{"compound": "cubic thallium iodide", "method": "OFR2", "remark": "without LO-TO splitting", "highest zone-center phonon frequency [cm⁻¹]": 30, "experiment": "zone-centre TO phonon 52 cm⁻¹ (CsCl type)"}
{"compound": "Li2B4O7", "space_group": "I41cd", "method": "optB88-vdW, Reuss's bound, as under hydrostatic pressure", "bulk modulus [GPa]": 39}